First-principles data

## MnP4 in I4/mmm, started as I4/mmm
r2SCAN results
remark: not the ground state
density of states within about 0.2 eV of the Fermi level: 0.432 states/eV per atom
spin polarisation near the Fermi level: -4.99 %
largest spin moment on one atom: 2.732 μB

## IrMnO₄ in No. 65
PBEsol results
remark: not the ground state
density of states within about 0.2 eV of the Fermi level: 0.534 states/eV per atom
spin polarisation near the Fermi level: 20.59 %
largest spin moment on one atom: 2.417 μB

## AgAuB2C2 in P-3m1, -2% biaxial strain in the (0001) plane
rev-vdW-DF2 results
density of states within about 0.2 eV of the Fermi level: 0.245 states/eV per atom
energy relative to the unstrained cell: 18.63 meV/atom
mean in-plane stress, positive in tension: -13.89 GPa

## B2 NiMn in No. 221
PBE results
density of states within about 0.2 eV of the Fermi level: 0.716 states/eV per atom
mean Fermi velocity: 3.643 10⁵ m/s
spin polarisation near the Fermi level: -50.90 %
largest spin moment on one atom: 3.854 μB

## WReS4 in P-6m2
LDA results
density of states within about 0.2 eV of the Fermi level: 0.608 states/eV per atom
largest spin moment on one atom: 0.000 μB

## O3-NaVS₂ in No. 166
PBEsol results
density of states within about 0.2 eV of the Fermi level: 1.055 states/eV per atom
mean Fermi velocity: 0.835 10⁵ m/s
spin polarisation near the Fermi level: 99.19 %
largest spin moment on one atom: 1.818 μB
energy relative to the R3m structure: -14.53 meV/atom

## L21 Co₂MnGa, at 12 GPa
PBE results
density of states within about 0.2 eV of the Fermi level: 0.518 states/eV per atom
mean Fermi velocity: 2.108 10⁵ m/s
spin polarisation near the Fermi level: 78.06 %
largest spin moment on one atom: 2.565 μB
expt.: Co2MnGa (L21, Fm-3m) at ambient pressure: ordered moment 3 μB (for Mn)

## hexagonal close-packed palladium, at 4.5 GPa
LDA (VWN) results
density of states within about 0.2 eV of the Fermi level: 2.368 states/eV per atom
mean Fermi velocity: 2.346 10⁵ m/s

## 1T-WTe2 in P-3m1
rVV10 results
density of states within about 0.2 eV of the Fermi level: 0.376 states/eV per atom
mean Fermi velocity: 3.552 10⁵ m/s
shear modulus (Hill average): 20.67 GPa
Young's modulus (Hill average): 52.75 GPa
energy relative to the Pmn21 structure: 221.0 meV/atom
Poisson's ratio (Hill average): 0.276
expt.: WTe2 (Pmn21): Young's modulus 149.1 GPa (monolayer)

## A15 niobium-three-tin in No. 223, at 9 GPa
WC results
density of states within about 0.2 eV of the Fermi level: 1.387 states/eV per atom

## CsCl-type PdIn, +1% isotropic strain within the (001) plane
PBE results
density of states within about 0.2 eV of the Fermi level: 0.390 states/eV per atom
energy relative to the unstrained cell: 0.596 meV/atom
mean in-plane stress, positive in tension: 0.872 GPa

## TiTaS2Te2, sheet
PBE results
density of states within about 0.2 eV of the Fermi level: 0.607 states/eV per atom